First-principles data

Crystal, Symmetry, System, Theory, Mean Bader charge per atom for 4 O atoms lying 1.5 Å from the defect center [e], Mean Bader charge per atom for 4 Si atoms lying 2.9 Å from the defect center [e], Mean Bader charge per atom for 4 O atoms lying 3.5 Å from the defect center [e], Mean Bader charge per atom for 2 O atoms lying 3.7 Å from the defect center [e], Atoms-in-molecules (AIM) charge of one oxygen atom 3.8 Å from the defect's center [e]
α-quartz SiO₂, "P3₂21, No. 154", "boron substitutional on silicon, q = -1", r2SCAN meta-GGA, -1.60, 3.23, -1.62, -1.62, -1.62